Relaxed structures from a DFT study of atomic I adsorbed on Si-terminated CoSi2(111) precovered with 3.4 acac per nm²

They can include metastable forms and reference structures, such as a clean host or a free molecule. Learned potentials proposed many of the starting structures, and made any amorphous part.

A slab (C25Co48H35IO10Si96), relaxed in rev-vdW-DF2 with the first 72 atoms held:
215
Lattice="13.1029 0 0 -6.5515 11.3475 0 0 0 30" pbc="T T F"
Si 4.368 0 6
Si 10.919 0 6
Si 1.092 1.891 6
Si 7.643 1.891 6
Si -2.184 3.783 6
Si 4.368 3.783 6
Si 1.092 5.674 6
Si 7.643 5.674 6
Si -2.184 7.565 6
Si 4.368 7.565 6
Si -5.46 9.456 6
Si 1.092 9.456 6
Co 2.184 0 6.772
Co 8.735 0 6.772
Co -1.092 1.891 6.772
Co 5.46 1.891 6.772
Co 2.184 3.783 6.772
Co 8.735 3.783 6.772
Co -1.092 5.674 6.772
Co 5.459 5.674 6.772
Co -4.368 7.565 6.772
Co 2.184 7.565 6.772
Co -1.092 9.456 6.772
Co 5.459 9.456 6.772
Si 0 0 7.544
Si 6.551 0 7.544
Si 3.276 1.891 7.544
Si 9.827 1.891 7.544
Si 0 3.783 7.544
Si 6.551 3.783 7.544
Si -3.276 5.674 7.544
Si 3.276 5.674 7.544
Si 0 7.565 7.544
Si 6.551 7.565 7.544
Si -3.276 9.456 7.544
Si 3.276 9.456 7.544
Si 2.184 0 9.088
Si 8.735 0 9.088
Si -1.092 1.891 9.088
Si 5.46 1.891 9.088
Si 2.184 3.783 9.088
Si 8.735 3.783 9.088
Si -1.092 5.674 9.088
Si 5.459 5.674 9.088
Si -4.368 7.565 9.088
Si 2.184 7.565 9.088
Si -1.092 9.456 9.088
Si 5.459 9.456 9.088
Co 0 0 9.861
Co 6.551 0 9.861
Co 3.276 1.891 9.861
Co 9.827 1.891 9.861
Co 0 3.783 9.861
Co 6.551 3.783 9.861
Co -3.276 5.674 9.861
Co 3.276 5.674 9.861
Co 0 7.565 9.861
Co 6.551 7.565 9.861
Co -3.276 9.456 9.861
Co 3.276 9.456 9.861
Si 4.368 0 10.633
Si 10.919 0 10.633
Si 1.092 1.891 10.633
Si 7.643 1.891 10.633
Si -2.184 3.783 10.633
Si 4.368 3.783 10.633
Si 1.092 5.674 10.633
Si 7.643 5.674 10.633
Si -2.184 7.565 10.633
Si 4.368 7.565 10.633
Si -5.46 9.456 10.633
Si 1.092 9.456 10.633
Si 0.017 0.02 12.134
Si 6.552 0.004 12.13
Si 3.277 1.902 12.138
Si 9.834 1.91 12.142
Si 0 3.788 12.14
Si 6.551 3.804 12.137
Si -3.268 5.673 12.136
Si 3.279 5.688 12.138
Si 0.009 7.571 12.135
Si 6.553 7.564 12.129
Si -3.259 9.466 12.13
Si 3.272 9.452 12.127
Co 4.385 0.024 13.018
Co 10.932 0.02 12.978
Co 1.102 1.912 13.041
Co 7.645 1.918 12.995
Co -2.175 3.789 13.043
Co 4.377 3.808 13.026
Co 1.093 5.694 13.03
Co 7.648 5.689 13.035
Co -2.162 7.574 13.019
Co 4.373 7.585 13.025
Co -5.436 9.477 13
Co 1.104 9.47 13.025
Si 2.19 0.003 13.542
Si 8.735 0.009 13.497
Si 5.453 1.9 13.545
Si 2.186 3.793 13.531
Si -4.356 7.57 13.504
Si -1.091 9.456 13.535
Si 5.47 9.464 13.49
Si -1.085 1.879 13.573
Si 8.731 3.786 13.556
Si -1.094 5.663 13.561
Si 5.454 5.683 13.566
Si 2.179 7.561 13.559
Si 7.222 1.19 15.199
Si 10.516 3.061 15.245
Si -2.593 6.832 15.245
Si 7.227 8.747 15.212
Si -2.58 10.646 15.244
Si 3.962 10.646 15.192
Si 0.694 1.153 15.284
Si 3.977 3.09 15.264
Si 0.675 4.958 15.269
Si 7.214 4.953 15.269
Si 3.927 6.862 15.257
Si 0.672 8.732 15.256
Co 1.767 3.043 15.614
Co 8.306 6.819 15.574
Co -1.525 8.717 15.638
Co 5.019 8.736 15.568
Co -4.761 10.6 15.644
Co 1.757 10.627 15.594
Co 11.606 1.142 15.724
Co 5.058 1.171 15.685
Co 8.313 3.045 15.679
Co -1.519 4.928 15.699
Co 5.029 4.986 15.705
Co 1.744 6.834 15.694
Si 9.411 1.155 16.455
Si -3.72 8.643 16.532
Si 2.87 8.806 16.533
Si -0.394 10.567 16.546
Si 2.873 1.217 16.562
Si -0.361 3.022 16.591
Si 6.134 3.116 16.591
Si 2.835 4.872 16.597
Si 9.343 4.974 16.576
Si -0.445 6.833 16.593
Si 6.163 6.899 16.555
Si 6.157 10.558 16.558
H 7.076 1.172 17.844
H 10.571 3.178 17.776
H 3.596 6.851 17.796
H -2.883 10.569 17.808
O 6.442 7.381 18.195
O -3.765 8.354 18.318
O 2.857 9.11 18.326
O -0.235 10.264 18.332
O 6.376 10.28 18.252
O 2.846 1.464 18.359
O -0.188 2.861 18.399
O 6.125 3.361 18.385
O 2.814 4.625 18.391
O 9.035 4.994 18.372
C 6.624 1.143 18.836
C 10.716 3.462 18.814
C 3.167 6.871 18.796
C -3.341 10.568 18.795
C 2.822 0.477 19.225
C 2.836 8.149 19.221
C -3.723 9.294 19.218
H 10.728 0.2 19.252
C 6.156 2.375 19.26
C -1.102 3.201 19.277
C 9.779 4.388 19.263
C 2.832 5.607 19.264
I -0.73 6.87 19.258
C -0.214 11.187 19.255
C 6.019 7.542 19.421
C 5.682 10.047 19.354
H 5.457 5.51 19.71
C 4.982 11.225 19.941
H 12.223 0.732 20.016
C 5.65 8.789 19.952
C 6.002 6.302 20.248
H 7.035 5.933 20.357
H 4.556 3.083 20.47
H 1.195 0.677 20.594
C 2.287 0.827 20.576
C 5.588 2.721 20.597
H -4.394 7.838 20.613
C 2.384 8.549 20.586
C -4.11 8.896 20.604
H -0.605 9.627 20.643
C -0.526 10.721 20.643
C -0.616 3.337 20.685
C 9.517 4.774 20.68
C 2.454 5.254 20.664
H 1.32 8.281 20.698
H 2.484 9.636 20.699
H 2.479 1.89 20.773
H 0.404 2.948 20.755
H 2.407 4.163 20.766
H 9.61 5.863 20.799
H 8.483 4.486 20.934
H 1.458 5.668 20.895
H 4.548 11.009 20.926
H 6.167 3.55 21.036
H -0.599 4.404 20.962
H 5.235 8.757 20.962
H -4.967 9.487 20.958
H -1.49 11.132 20.979
H 5.565 6.463 21.244
H 5.606 1.878 21.294
H -3.268 9.054 21.298
H 2.729 0.217 21.374
H -1.266 2.802 21.393
H 10.193 4.272 21.379
H 3.172 5.664 21.39
H 2.951 8.033 21.372
H 0.246 11.049 21.356

A slab (C25Co48H35IO10Si96), relaxed in rev-vdW-DF2 with the first 72 atoms held:
215
Lattice="13.1029 0 0 -6.5515 11.3475 0 0 0 30" pbc="T T F"
Si 4.368 0 6
Si 10.919 0 6
Si 1.092 1.891 6
Si 7.643 1.891 6
Si -2.184 3.783 6
Si 4.368 3.783 6
Si 1.092 5.674 6
Si 7.643 5.674 6
Si -2.184 7.565 6
Si 4.368 7.565 6
Si -5.46 9.456 6
Si 1.092 9.456 6
Co 2.184 0 6.772
Co 8.735 0 6.772
Co -1.092 1.891 6.772
Co 5.46 1.891 6.772
Co 2.184 3.783 6.772
Co 8.735 3.783 6.772
Co -1.092 5.674 6.772
Co 5.459 5.674 6.772
Co -4.368 7.565 6.772
Co 2.184 7.565 6.772
Co -1.092 9.456 6.772
Co 5.459 9.456 6.772
Si 0 0 7.544
Si 6.551 0 7.544
Si 3.276 1.891 7.544
Si 9.827 1.891 7.544
Si 0 3.783 7.544
Si 6.551 3.783 7.544
Si -3.276 5.674 7.544
Si 3.276 5.674 7.544
Si 0 7.565 7.544
Si 6.551 7.565 7.544
Si -3.276 9.456 7.544
Si 3.276 9.456 7.544
Si 2.184 0 9.088
Si 8.735 0 9.088
Si -1.092 1.891 9.088
Si 5.46 1.891 9.088
Si 2.184 3.783 9.088
Si 8.735 3.783 9.088
Si -1.092 5.674 9.088
Si 5.459 5.674 9.088
Si -4.368 7.565 9.088
Si 2.184 7.565 9.088
Si -1.092 9.456 9.088
Si 5.459 9.456 9.088
Co 0 0 9.861
Co 6.551 0 9.861
Co 3.276 1.891 9.861
Co 9.827 1.891 9.861
Co 0 3.783 9.861
Co 6.551 3.783 9.861
Co -3.276 5.674 9.861
Co 3.276 5.674 9.861
Co 0 7.565 9.861
Co 6.551 7.565 9.861
Co -3.276 9.456 9.861
Co 3.276 9.456 9.861
Si 4.368 0 10.633
Si 10.919 0 10.633
Si 1.092 1.891 10.633
Si 7.643 1.891 10.633
Si -2.184 3.783 10.633
Si 4.368 3.783 10.633
Si 1.092 5.674 10.633
Si 7.643 5.674 10.633
Si -2.184 7.565 10.633
Si 4.368 7.565 10.633
Si -5.46 9.456 10.633
Si 1.092 9.456 10.633
Si 0.016 0.019 12.134
Si 6.552 0.004 12.13
Si 3.277 1.901 12.138
Si 9.833 1.909 12.141
Si 0 3.787 12.14
Si 6.55 3.803 12.137
Si -3.269 5.672 12.136
Si 3.279 5.688 12.138
Si 0.009 7.571 12.135
Si 6.553 7.564 12.129
Si -3.26 9.465 12.13
Si 3.271 9.452 12.127
Co 4.385 0.024 13.018
Co 10.932 0.02 12.979
Co 1.101 1.911 13.041
Co 7.645 1.917 12.995
Co -2.175 3.789 13.043
Co 4.376 3.808 13.026
Co 1.092 5.693 13.03
Co 7.647 5.689 13.035
Co -2.162 7.574 13.018
Co 4.372 7.585 13.026
Co -5.436 9.477 13
Co 1.104 9.47 13.025
Si 2.19 0.002 13.542
Si 8.735 0.008 13.497
Si 5.453 1.9 13.545
Si 2.185 3.793 13.531
Si -4.357 7.569 13.503
Si -1.092 9.456 13.534
Si 5.47 9.464 13.491
Si -1.085 1.879 13.572
Si 8.73 3.786 13.555
Si -1.094 5.663 13.561
Si 5.454 5.683 13.566
Si 2.179 7.561 13.559
Si 7.221 1.189 15.199
Si 10.515 3.06 15.245
Si -2.594 6.831 15.244
Si 7.226 8.746 15.212
Si -2.581 10.645 15.243
Si 3.962 10.644 15.193
Si 0.694 1.152 15.284
Si 3.976 3.089 15.264
Si 0.674 4.957 15.269
Si 7.212 4.952 15.269
Si 3.926 6.861 15.257
Si 0.671 8.731 15.256
Co 1.766 3.041 15.614
Co 8.305 6.817 15.573
Co -1.526 8.716 15.638
Co 5.018 8.735 15.569
Co -4.762 10.599 15.643
Co 1.756 10.627 15.594
Co 11.605 1.141 15.723
Co 5.057 1.17 15.686
Co 8.312 3.044 15.678
Co -1.52 4.927 15.698
Co 5.028 4.985 15.706
Co 1.743 6.832 15.694
Si 9.41 1.154 16.454
Si -3.721 8.643 16.53
Si 2.868 8.805 16.534
Si -0.395 10.566 16.546
Si 2.871 1.215 16.562
Si -0.362 3.021 16.591
Si 6.133 3.115 16.592
Si 2.834 4.87 16.596
Si 9.341 4.973 16.576
Si -0.446 6.832 16.592
Si 6.162 6.899 16.558
Si 6.157 10.558 16.557
H 7.077 1.171 17.847
H 10.57 3.178 17.771
H 3.593 6.849 17.798
H -2.881 10.566 17.81
O 6.442 7.373 18.2
O -3.766 8.351 18.315
O 2.85 9.107 18.327
O -0.237 10.262 18.332
O 6.376 10.277 18.252
O 2.84 1.46 18.36
O -0.19 2.862 18.399
O 6.122 3.359 18.385
O 2.811 4.622 18.39
O 9.031 4.989 18.372
C 6.621 1.141 18.837
C 10.712 3.456 18.811
C 3.161 6.868 18.797
C -3.344 10.565 18.795
H 10.715 0.195 19.229
C 2.814 0.471 19.223
C 2.827 8.145 19.222
C -3.726 9.29 19.217
C 6.151 2.373 19.26
C -1.107 3.198 19.276
C 9.771 4.378 19.262
C 2.826 5.603 19.264
I -0.737 6.866 19.256
C 5.673 10.046 19.348
C -0.218 11.184 19.255
C 6.009 7.54 19.422
H 5.46 5.504 19.712
C 5.636 8.788 19.947
C 4.965 11.224 19.926
H 12.202 0.733 20.004
C 5.987 6.304 20.256
H 7.021 5.947 20.39
H 4.543 3.076 20.462
H 1.175 0.674 20.577
C 2.268 0.818 20.572
C 5.576 2.716 20.595
H -4.376 7.824 20.61
C 2.372 8.544 20.585
C -4.116 8.888 20.601
H -0.608 9.624 20.644
C -0.533 10.719 20.643
C -0.626 3.334 20.686
C 9.505 4.755 20.681
C 2.444 5.248 20.662
H 1.308 8.272 20.696
H 2.468 9.632 20.698
H 2.464 1.879 20.776
H 0.399 2.955 20.757
H 2.404 4.157 20.764
H 9.637 5.839 20.815
H 8.458 4.504 20.916
H 1.444 5.656 20.887
H -4.992 9.461 20.942
H 4.523 11.009 20.908
H 6.15 3.546 21.037
H -0.619 4.401 20.967
H 5.212 8.758 20.953
H -1.501 11.126 20.974
H 5.53 6.467 21.242
H 5.593 1.872 21.291
H -3.286 9.07 21.303
H 2.698 0.201 21.37
H -1.272 2.79 21.39
H 10.152 4.22 21.381
H 3.155 5.663 21.392
H 2.94 8.03 21.373
H 0.235 11.051 21.359

A slab (C25Co48H35IO10Si96), relaxed in rev-vdW-DF2 with the first 72 atoms held:
215
Lattice="13.1029 0 0 -6.5515 11.3475 0 0 0 30" pbc="T T F"
Si 4.368 0 6
Si 10.919 0 6
Si 1.092 1.891 6
Si 7.643 1.891 6
Si -2.184 3.783 6
Si 4.368 3.783 6
Si 1.092 5.674 6
Si 7.643 5.674 6
Si -2.184 7.565 6
Si 4.368 7.565 6
Si -5.46 9.456 6
Si 1.092 9.456 6
Co 2.184 0 6.772
Co 8.735 0 6.772
Co -1.092 1.891 6.772
Co 5.46 1.891 6.772
Co 2.184 3.783 6.772
Co 8.735 3.783 6.772
Co -1.092 5.674 6.772
Co 5.459 5.674 6.772
Co -4.368 7.565 6.772
Co 2.184 7.565 6.772
Co -1.092 9.456 6.772
Co 5.459 9.456 6.772
Si 0 0 7.544
Si 6.551 0 7.544
Si 3.276 1.891 7.544
Si 9.827 1.891 7.544
Si 0 3.783 7.544
Si 6.551 3.783 7.544
Si -3.276 5.674 7.544
Si 3.276 5.674 7.544
Si 0 7.565 7.544
Si 6.551 7.565 7.544
Si -3.276 9.456 7.544
Si 3.276 9.456 7.544
Si 2.184 0 9.088
Si 8.735 0 9.088
Si -1.092 1.891 9.088
Si 5.46 1.891 9.088
Si 2.184 3.783 9.088
Si 8.735 3.783 9.088
Si -1.092 5.674 9.088
Si 5.459 5.674 9.088
Si -4.368 7.565 9.088
Si 2.184 7.565 9.088
Si -1.092 9.456 9.088
Si 5.459 9.456 9.088
Co 0 0 9.861
Co 6.551 0 9.861
Co 3.276 1.891 9.861
Co 9.827 1.891 9.861
Co 0 3.783 9.861
Co 6.551 3.783 9.861
Co -3.276 5.674 9.861
Co 3.276 5.674 9.861
Co 0 7.565 9.861
Co 6.551 7.565 9.861
Co -3.276 9.456 9.861
Co 3.276 9.456 9.861
Si 4.368 0 10.633
Si 10.919 0 10.633
Si 1.092 1.891 10.633
Si 7.643 1.891 10.633
Si -2.184 3.783 10.633
Si 4.368 3.783 10.633
Si 1.092 5.674 10.633
Si 7.643 5.674 10.633
Si -2.184 7.565 10.633
Si 4.368 7.565 10.633
Si -5.46 9.456 10.633
Si 1.092 9.456 10.633
Si 6.553 0.008 12.144
Si 3.289 1.899 12.137
Si 9.82 1.898 12.124
Si 0.019 3.796 12.126
Si 6.548 3.781 12.139
Si -3.279 5.696 12.125
Si 3.288 5.672 12.135
Si 0.011 7.587 12.143
Si 6.554 7.571 12.143
Si -3.276 9.473 12.136
Si 3.277 9.462 12.137
Si -6.545 11.344 12.128
Co 4.375 0.02 13.033
Co 10.929 0.013 13.011
Co 1.111 1.905 13.009
Co 7.65 1.907 13.039
Co -2.174 3.825 12.975
Co 4.377 3.789 13.041
Co 1.125 5.694 13.004
Co 7.649 5.684 13.019
Co -2.181 7.604 13.012
Co 4.376 7.572 13.012
Co -5.46 9.467 13.041
Co 1.101 9.476 13.046
Si 8.739 0.008 13.543
Si -1.092 1.913 13.455
Si 8.742 3.781 13.527
Si -1.077 5.699 13.483
Si 5.457 5.663 13.549
Si -4.364 7.561 13.54
Si -4.365 11.343 13.539
Si 5.458 1.887 13.573
Si 2.185 3.776 13.556
Si 2.183 7.568 13.561
Si -1.092 9.464 13.572
Si 5.448 9.453 13.56
Si 0.661 1.165 15.215
Si 10.524 3.095 15.185
Si 7.242 4.93 15.23
Si 0.7 4.985 15.243
Si 3.964 6.858 15.225
Si 7.235 8.715 15.242
Si 3.958 10.633 15.242
Si 7.218 1.186 15.286
Si 3.933 3.067 15.29
Si -2.582 6.873 15.255
Si 0.68 8.744 15.288
Si -2.607 10.648 15.269
Co 11.578 1.176 15.5
Co -1.49 4.97 15.537
Co -4.82 10.597 15.644
Co 5.019 1.177 15.695
Co 1.72 3.042 15.681
Co 8.344 3.035 15.66
Co 5.046 4.938 15.685
Co 1.795 6.842 15.699
Co 8.321 6.796 15.653
Co 5.053 8.729 15.721
Co -1.521 8.751 15.699
Co 1.769 10.625 15.651
Si 9.46 1.157 16.547
Si -0.487 3.053 16.497
Si 9.456 4.915 16.531
Si -0.418 6.831 16.542
Si 6.16 6.834 16.488
Si 6.101 10.663 16.533
Si 2.729 1.12 16.591
Si 6.22 3.096 16.619
Si 2.848 4.885 16.596
Si -3.769 8.684 16.586
Si 2.867 8.789 16.587
Si -0.364 10.656 16.592
H 4.609 1.821 17.788
H 3.815 6.821 17.781
H -2.439 10.274 17.798
O -1.191 3.21 18.078
O 9.794 1.033 18.217
O 9.817 4.985 18.202
O 5.794 11.179 18.169
O 2.469 1.023 18.38
O 6.369 3.261 18.421
O 2.909 4.624 18.407
O -4.029 8.554 18.379
O 2.922 9.035 18.398
O -0.155 10.808 18.392
C 3.484 6.826 18.816
C -2.268 9.975 18.831
C 4.495 1.991 18.873
I -0.353 6.758 19.183
C 3.319 1.41 19.317
C 5.507 2.802 19.326
C 3.088 5.577 19.286
C 3.083 8.077 19.275
H 6.104 8.727 19.279
C -3.223 9.076 19.282
C -1.011 10.348 19.281
C -1.19 3.296 19.369
C 9.772 4.585 19.446
C 5.443 10.745 19.358
C 9.881 0.751 19.482
H 0.905 3.221 19.619
H 7.683 4.737 19.709
H 7.801 0.88 19.853
H 0.081 1.689 19.946
C 6.246 9.623 19.918
H 7.318 9.864 19.856
C 10.799 3.851 20.032
C 4.364 11.322 20.029
C 0.008 2.781 20.085
H 8.57 6.197 20.119
C 8.596 5.101 20.205
C 8.738 1.238 20.309
H 8.71 2.339 20.264
H 2.177 0.303 20.738
C 2.896 1.135 20.726
C 5.693 3.307 20.72
H 5.659 4.409 20.734
C 2.76 5.221 20.699
C 2.741 8.412 20.691
C -3.402 8.577 20.679
H 0.554 10.04 20.693
C -0.51 10.298 20.685
H 2.868 4.139 20.832
H -4.426 8.206 20.812
H 2.625 9.496 20.788
H 1.707 5.485 20.903
H -2.706 7.738 20.86
H 1.789 7.926 20.962
H 5.966 9.38 20.953
H 6.678 3.011 21.113
H 10.767 3.738 21.117
H 4.258 11.065 21.085
H -0.616 11.299 21.144
H 2.397 2.007 21.178
H -0.017 3.017 21.158
H 8.602 4.804 21.262
H -1.064 9.576 21.293
H 3.761 0.879 21.355
H 8.805 0.916 21.358
H 4.915 2.918 21.389
H 3.401 5.75 21.417
H 3.518 8.061 21.385
H -3.204 9.361 21.422

A slab (C25Co48H35O10Si96), relaxed in rev-vdW-DF2 with the first 72 atoms held:
214
Lattice="13.1029 0 0 -6.5515 11.3475 0 0 0 30" pbc="T T F"
Si 4.368 0 6
Si 10.919 0 6
Si 1.092 1.891 6
Si 7.643 1.891 6
Si -2.184 3.783 6
Si 4.368 3.783 6
Si 1.092 5.674 6
Si 7.643 5.674 6
Si -2.184 7.565 6
Si 4.368 7.565 6
Si -5.46 9.456 6
Si 1.092 9.456 6
Co 2.184 0 6.772
Co 8.735 0 6.772
Co -1.092 1.891 6.772
Co 5.46 1.891 6.772
Co 2.184 3.783 6.772
Co 8.735 3.783 6.772
Co -1.092 5.674 6.772
Co 5.459 5.674 6.772
Co -4.368 7.565 6.772
Co 2.184 7.565 6.772
Co -1.092 9.456 6.772
Co 5.459 9.456 6.772
Si 0 0 7.544
Si 6.551 0 7.544
Si 3.276 1.891 7.544
Si 9.827 1.891 7.544
Si 0 3.783 7.544
Si 6.551 3.783 7.544
Si -3.276 5.674 7.544
Si 3.276 5.674 7.544
Si 0 7.565 7.544
Si 6.551 7.565 7.544
Si -3.276 9.456 7.544
Si 3.276 9.456 7.544
Si 2.184 0 9.088
Si 8.735 0 9.088
Si -1.092 1.891 9.088
Si 5.46 1.891 9.088
Si 2.184 3.783 9.088
Si 8.735 3.783 9.088
Si -1.092 5.674 9.088
Si 5.459 5.674 9.088
Si -4.368 7.565 9.088
Si 2.184 7.565 9.088
Si -1.092 9.456 9.088
Si 5.459 9.456 9.088
Co 0 0 9.861
Co 6.551 0 9.861
Co 3.276 1.891 9.861
Co 9.827 1.891 9.861
Co 0 3.783 9.861
Co 6.551 3.783 9.861
Co -3.276 5.674 9.861
Co 3.276 5.674 9.861
Co 0 7.565 9.861
Co 6.551 7.565 9.861
Co -3.276 9.456 9.861
Co 3.276 9.456 9.861
Si 4.368 0 10.633
Si 10.919 0 10.633
Si 1.092 1.891 10.633
Si 7.643 1.891 10.633
Si -2.184 3.783 10.633
Si 4.368 3.783 10.633
Si 1.092 5.674 10.633
Si 7.643 5.674 10.633
Si -2.184 7.565 10.633
Si 4.368 7.565 10.633
Si -5.46 9.456 10.633
Si 1.092 9.456 10.633
Si 0.018 0.026 12.136
Si 6.553 0.005 12.132
Si 3.28 1.899 12.141
Si 9.835 1.913 12.143
Si -0.002 3.781 12.141
Si 6.554 3.809 12.138
Si -3.268 5.67 12.139
Si 3.284 5.692 12.14
Si 0.012 7.575 12.142
Si 6.551 7.569 12.131
Si -3.255 9.471 12.133
Si 3.27 9.451 12.128
Co 4.389 0.024 13.025
Co 10.93 0.023 12.96
Co 1.103 1.914 13.044
Co 7.649 1.924 12.985
Co -2.172 3.788 13.036
Co 4.382 3.81 13.021
Co 1.094 5.695 13.008
Co 7.65 5.698 13.033
Co -2.158 7.574 13.007
Co 4.374 7.591 13.031
Co -5.434 9.487 12.993
Co 1.104 9.473 13.033
Si 8.738 0.016 13.494
Si 5.459 1.903 13.545
Si 2.19 3.796 13.522
Si -4.355 7.58 13.494
Si 5.471 9.475 13.49
Si 2.193 0.006 13.551
Si 12.015 1.876 13.588
Si 8.733 3.791 13.56
Si -1.093 5.66 13.564
Si 5.456 5.686 13.569
Si 2.183 7.561 13.566
Si -1.092 9.459 13.551
Si 7.243 1.229 15.201
Si 0.704 4.986 15.241
Si -2.587 6.865 15.225
Si 7.237 8.782 15.213
Si 3.983 10.692 15.192
Si 0.703 1.174 15.297
Si 3.994 3.11 15.262
Si 10.539 3.098 15.256
Si 7.225 4.983 15.274
Si 3.958 6.889 15.268
Si 0.695 8.763 15.254
Si -2.565 10.669 15.259
Co 1.78 3.065 15.612
Co 8.313 6.855 15.569
Co 5.032 8.774 15.578
Co 1.768 10.664 15.598
Co 5.079 1.194 15.695
Co 8.335 3.082 15.696
Co -1.491 4.971 15.741
Co 5.044 5.006 15.717
Co 1.773 6.861 15.726
Co -1.506 8.738 15.684
Co -4.747 10.625 15.664
Co 11.622 1.181 15.764
Si 9.424 1.19 16.467
Si -0.406 6.869 16.527
Si -3.704 8.666 16.543
Si 2.892 8.851 16.516
Si 2.891 1.245 16.553
Si -0.338 3.056 16.607
Si 6.153 3.139 16.598
Si 2.854 4.892 16.582
Si 9.355 5.02 16.557
Si 6.18 6.935 16.564
Si -0.371 10.595 16.563
Si 6.172 10.584 16.582
H 10.545 3.227 17.841
H 3.622 6.884 17.833
H -2.853 10.614 17.836
H 7.073 1.174 17.88
O 6.463 7.396 18.215
O 2.856 1.516 18.343
O 9.091 5.156 18.339
O -3.709 8.379 18.341
O 2.794 9.145 18.297
O 6.373 10.325 18.29
O -0.17 2.89 18.432
O 6.161 3.388 18.391
O 2.799 4.638 18.369
O -0.263 10.267 18.37
C 10.765 3.629 18.828
C 3.076 6.899 18.776
C -3.37 10.617 18.794
C 6.591 1.157 18.858
H 10.706 0.288 19.119
C 2.788 0.53 19.209
C 9.906 4.641 19.231
C 2.738 5.631 19.232
C 2.668 8.163 19.163
C -3.759 9.349 19.217
C 6.158 2.409 19.273
C -1.062 3.313 19.294
C 5.583 10.069 19.329
C -0.281 11.212 19.278
C 5.922 7.558 19.402
H 5.274 5.544 19.663
C 5.495 8.8 19.898
C 4.851 11.243 19.887
H 12.1 0.72 20.108
C 5.837 6.314 20.219
H 0.907 8.302 20.346
H 6.849 5.893 20.351
C 1.984 8.528 20.437
H 1.101 0.815 20.476
C 2.2 0.892 20.533
H 4.572 3.142 20.491
H -2.57 6.226 20.517
C 5.609 2.787 20.609
C 2.283 5.284 20.61
C 9.891 5.327 20.559
H -4.48 7.915 20.613
C -4.269 8.989 20.575
H 2.084 9.609 20.602
C -0.607 3.44 20.714
H 2.253 4.194 20.719
H -0.9 9.707 20.655
C -0.681 10.782 20.658
H 2.449 1.938 20.759
H 0.377 2.978 20.831
H 1.27 5.677 20.801
H 8.87 5.672 20.772
H -5.207 9.525 20.787
H 4.281 10.99 20.792
H 4.986 8.756 20.865
H 6.193 3.629 21.014
H -0.526 4.499 21.006
H -1.586 11.312 20.988
H 5.378 6.482 21.203
H 2.551 0.244 21.345
H 5.642 1.963 21.329
H 2.382 7.979 21.301
H -1.322 2.964 21.401
H 10.233 4.682 21.376
H 2.95 5.712 21.373
H -3.54 9.253 21.359
H 0.117 10.995 21.388
